## B1 GaN
DFT (LDA) results
bulk modulus: 244 GPa
lab value: bulk modulus = 208 GPa (NaCl type, bulk material, high-pressure phase, high-pressure X-ray diffraction)

## Cd2LaKO4 (P4/mmm, No. 123)
SevenNet-0 (machine-learned potential) results
bulk modulus: 50 GPa

## CuAgSe (Cmcm, No. 63)
MACE-MPA-0+D3(BJ) (machine-learned potential) results
bulk modulus: 44 GPa

## ordered In0.5Ga0.5Te (R3m, No. 160)
PBE+D3(BJ) results
bulk modulus: 25 GPa

## L12 GaPt3
PET-MAD-S 1.6 (machine-learned potential) results
bulk modulus: 214 GPa

## AlZn2CuSe4 (I-42m, No. 121)
PET-OMat-S (machine-learned potential) results
bulk modulus: 60 GPa

## ZnCd2Br6 (P-3m1, No. 164)
PET-OMAD-S+D3(BJ) (machine-learned potential) results
bulk modulus: 27 GPa

## ZnGeTe2 (R-3m, No. 166)
PET-MAD-S 1.6 (machine-learned potential) results
bulk modulus: 53 GPa

## GaTh2H4 (I4/mcm, No. 140)
MACE-MPA-0 (machine-learned potential) results
bulk modulus: 99 GPa

## Pb7S5Te2 (C2/m)
DFT-PBEsol results
bulk modulus: 53 GPa

## Li2S (P6_3/mmc, No. 194)
WC results
bulk modulus: 46 GPa
lab value: Li2S (Fm-3m): bulk modulus = 52 GPa

## Mo7Ti (P2/m, No. 10)
PET-OMAD-S (machine-learned potential) results
bulk modulus: 238 GPa

## GeZrN2 (R-3m, No. 166)
r²SCAN+rVV10 results
bulk modulus: 168 GPa

## wurtzite GaAs (P63mc)
DFT-r2SCAN results
bulk modulus: 73 GPa
lab value: GaAs (phase not stated): bulk modulus = 76.9 GPa (77 K)

## spinel Ge3N4
SevenNet-l3i5 (machine-learned potential) results
bulk modulus: 217 GPa
lab value: bulk modulus = 295 GPa (γ, spinel, equation of state)

## TiTa5C6 (Pmmm, No. 47)
PET-MAD-S 1.6 (machine-learned potential) results
bulk modulus: 253 GPa

## BiFeNb (F-43m, No. 216), lattice parameters set to NbFeSb values
DFT-r2SCAN results
bulk modulus: 211 GPa

## Hg5S4Te (I-4m2)
PET-MAD-S 1.6 (machine-learned potential) results
bulk modulus: 50 GPa

## InSb-I
r²SCAN+rVV10 results
bulk modulus: 45 GPa
lab value: bulk modulus = 46 GPa (zincblende)

## ordered Cs0.5Rb1.5HBr (I4/mmm, No. 139)
DFT (LDA) results
bulk modulus: 17 GPa

## Zn6S2Se3Te (P3m1, No. 156)
Stillinger-Weber (force field) results
bulk modulus: 86 GPa

## ordered AlSe0.5S0.5 (P6_3mc, No. 186)
PET-MAD-S 1.6+D3(BJ) (machine-learned potential) results
bulk modulus: 34 GPa

## ZnCs4Cl6 (Im-3m, No. 229)
PET-MAD-S 1.6 (machine-learned potential) results
bulk modulus: 13 GPa

## VB2 (P6/mmm, No. 191), lattice parameters set to TaB2 values
DFT-r2SCAN results
bulk modulus: 144 GPa
lab value: unstrained VB2 (P6/mmm): bulk modulus = 322 GPa